Simulation summary

TaWMo₂Se₈ (space group Pmm2) / PBE+D3(BJ) / volume per atom 20 A^3/atom